InAlAsP [P3m1]
functional: optB88-vdW
volume per atom: 25 Å3/atom

Al2PBi [P3m1, trigonal]
functional: PET-OMat-S (machine-learned potential)
lowest zone-center optical phonon frequency (negative if imaginary): 26.78 1/cm